Simulation summary

With LAK on r2SCAN geometries, we obtain for an O atom (bonded to 1 In, 1 Ga and 1 Zn; 2.88 Å from the defect) at an O vacancy holding two H (charge +2; as one H on metal and a hydroxyl; the missing O was bonded to 1 In and 2 Ga; nearest metals Ga at 1.7 Å, In at 2.2 Å, Ga at 2.5 Å, Zn at 3.0 Å and Ga at 3.5 Å) in InGaZnO$_{4}$ (amorphous, low density, 5.53 g/cm³) (remark: such values missed their lab check; a learned potential made the glass) a C_Q (e²qQ/h) of ¹⁷O of -4.20 MHz.